Simulation summary

* LaTeF (space group #194), 300 K: r²SCAN lattice thermal conductivity 4.6 W/(m K), isotopically pure lattice thermal conductivity 4.7 W/(m K), lattice thermal conductivity in 100 nm grains 3.5 W/(m K), lattice thermal diffusivity 2.9 mm²/s, isochoric heat capacity 1.62 MJ/(m³ K), heat capacity weighted anharmonic linewidth percent of frequency 1.6
* MgHfIrAl (space group F-43m), at 600 K: r²SCAN lattice thermal conductivity 4.2 W/(m K), isotopically pure lattice thermal conductivity 4.2 W/(m K), lattice thermal conductivity in 100 nm grains 3.3 W/(m K), lattice thermal diffusivity 1.7 mm²/s, isochoric heat capacity 2.48 MJ/(m³ K), heat capacity weighted anharmonic linewidth percent of frequency 2.1